Simulation summary

Compound, Case, Theory, Remark, Mean internuclear distance r of the bonds taking part in the stretch [angstrom]
H-terminated Si(100)-(2×1) (one H per dimer atom), "band of the symmetric C-H stretch of CH3 bonded to O (one mode per cell) at the reacting site after the step Si-H* + Hf(MeCp)2Me(OMe) → Si-Hf(MeCp)2(OMe)* + CH4, 1.2 nm² cell", DFT-PBEsol, the product may have lower forms, 1.110
(101)-oriented alpha-cristobalite SiO2 with 4.9 Q3 Si-OH surface sites per nm², "band of the O-H stretch of weakly hydrogen-bonded OH bonded to Si (one mode per cell) at the reacting site after the step O-H* + Ru(EtCp)(dmpd) → O-Ru(dmpd)* + EtCpH (dmpd = 2,4-dimethylpentadienyl), 1.6 nm² cell", DFT-PBEsol, the product may have lower forms, 0.998
"NH2/NH-terminated β-Si3N4(0001) (6.0 NH2 nm⁻², 6.0 NH nm⁻²)", "band of the antisymmetric Si-N stretch of NH bonded to two Si (one mode per cell) at the reacting site after the step N-H* + Hf(NMe2)4 → N-Hf(NMe2)3* + HNMe2, 1.5 nm² cell", rev-vdW-DF2, the product may have lower forms, 1.716